Calculated properties

r2SCAN meta-GGA gives La₃Ag₂ (space group I4/mmm) a states at the Fermi level per eV per atom of its element (La 5d) of 1.14, a states at the Fermi level per eV per atom of its element (La 4f) of 0.12 and a states at the Fermi level per eV per atom of its element (Ag 4d) of 0.071.
r2SCAN meta-GGA predicts that PdCu₅Zn₆ (space group Cmmm) has a states at the Fermi level per eV per atom of its element (Pd 4d) of 0.17, a states at the Fermi level per eV per atom of its element (Cu 3d) of 0.074 and a states at the Fermi level per eV per atom of its element (Zn 3d) of 0.007.